Within DFT (PBEsol), the (11-20) surface of NiCu3 (R-3m) (6.2 Å film) is found to have a density of states within about 0.2 eV of the Fermi level of 0.764 states/eV per atom.
Within DFT (PBEsol), the Ir8Pt (100) surface (I4/mmm, no. 139) (slab thickness = 4.1 Å) is found to have a density of states within about 0.2 eV of the Fermi level of 1.778 states/eV per atom.